r2SCAN+rVV10 gives a C atom (in C12H29N3Ta; bonded to 3 H and C; one of 7 alike) of the adsorbed product of the step N-H* + Ta(NtBu)(NEt2)3 → N-Ta(NtBu)(NEt2)2* + HNEt2 on (0001) surface of β-Si3N4 with NH2 and NH coverages of 6.0 and 6.0 nm⁻² (adsorbate coverage of 0.67 per nm²) (remark: the product may have lower forms) a d_C-H of 1.09 Å, a C–C bond length of 1.52 Å and a z − z(top heavy atom of the adsorbate-free surface) of 2.8 Å.
r2SCAN+rVV10 gives a C atom (in C2H6In; bonded to 3 H and In; C-In 2.16 Å) of the adsorbed product of the step InMe3 → InMe2* + Me* on bare, unpassivated (110) InP (adsorbate coverage of 0.68 per nm²) (remark: the product may have lower forms) a d_C-H of 1.09 Å and a z − z(top heavy atom of the adsorbate-free surface) of 3.2 Å.